Simulation summary

[hybrid DFT (HSE06)] ZrNiAl-type AlPdGd: calculated VBM–CBM gap = 0.00 eV
[DFT-PBEsol] monoclinic AlIn3N2As2(010) surface (space group Cm), thickness t = 9.1 Å: ionization potential = 4.62 eV
[DFT-PBEsol] cubic AuNi3O (space group Pm-3m), iron substituting for gold, site fraction 1/7: substitution energy E_sub = 0.59 eV
[SOGGA] orthorhombic CrTi3N4 (space group Pmmm), tungsten substituting for titanium (site 2 of 2), site fraction 1/12 (remark: doubtful): net μ_spin per cell = 9.335 μB
[PBEsol+D3(BJ)] In4P3As (space group R3m): calculated VBM–CBM gap = 0.28 eV
[PET-OMAD-S (machine-learned potential)] orthorhombic Au2ZnRh2Y3 (space group Ama2): formation enthalpy = -0.76 eV/atom
[PBEsol+D3(BJ)] monoclinic GaIn4As5 (space group Cm), neutral missing indium atom (site 4 of 4), 30-atom supercell (remark: doubtful: the moment doesn't fit the electron count, so bands are partly filled on this k-mesh): net μ_spin per cell = 0.891 μB, largest single-site spin moment (m_max) = 0.367 μB
[DFT (r2SCAN)] trigonal Ni2MnSr3O9 (space group P-3m1): atomic volume = 11.0 A^3/atom
[SevenNet-0 (machine-learned potential)] orthorhombic Bi5Ba(100) surface (space group Immm), thickness t = 7.6 Å (remark: doubtful: the cell's symmetry or starting geometry may have kept it from a lower structure): surface energy per unit area = 0.17 J m⁻²
[DFT (r2SCAN)] Cu4TiSiSe2Te4 (space group Cm): density ρ = 5.821 g/cm^3, mean NN distance = 2.453 Å, lattice parameter along the a axis = 6.949 Å, cell length b = 12.64 Å, unit-cell parameter c = 6.663 Å, conventional unit-cell parameter β = 103.3 °
[RS-DDH] cubic In2Ge2O7: calculated VBM–CBM gap = 3.55 eV [experiment: In2Ge2O7 (C2/m): band gap = 4.43 eV]
[WC] RhSbSe4, iodine substituting for selenium (next to 1 Rh and 2 Sb) in a sheet, site fraction 1/24: calculated width of the largest electronic gap close to E_F = 0.720 eV, calculated energy separation between the highest filled and lowest empty states = 0.000 eV